Within r2SCAN+rVV10, the reaction C6H4N3* + H* → benzotriazole at a full inhibitor layer of benzotriazole (bound by benzotriazole + OH* → C6H4N3* + H2O; 2.1 per nm²) on a-SiO2 with an OH site density of 4.1 sites/nm² (1.45 nm² surface unit cell) (remark: one patch of a glass that a learned potential made; the saddle covers only part of the step; the slab has a lower form) is found to have a dTS(H–N) of the bond formed in the reaction of 1.19 Å, a dTS(O–Si) of the bond formed in the reaction of 2.20 Å, an O–H separation at the saddle point for the bond that breaks of 1.27 Å, a N–Si separation at the saddle point for the bond that breaks of 1.87 Å, a minimum possible magnitude of the transition state's imaginary frequency of 638 1/cm and an Ea(with ZPE) − Ea(without ZPE) of -0.11 eV.